[r2SCAN, against HSE06's band edges] Rb3InO3 (space group P2_1/c), O vacancy: oxygen vacancy donor level below the conduction band minimum = 1.49 eV, deepest defect transition level, from the nearer of the VBM and CBM = 1.49 eV
[r2SCAN, against HSE06's band edges] thoreaulite (SnTa2O6), O vacancy: oxygen vacancy donor level below the conduction band minimum = 1.17 eV, deepest defect transition level, from the nearer of the VBM and CBM = 1.24 eV